DFT results

PBEsol+SOC gives Co$_4$AlInGaGe (Pmm2, orthorhombic) (remark: doubtful: it includes the strain energy of another functional's geometry) a ΔH$_{mix}$ relative to Co$_4$AlIn$_2$Ge (Pmmm) and Co$_4$AlGa$_2$Ge (Pmmm) of 2.983 meV/atom.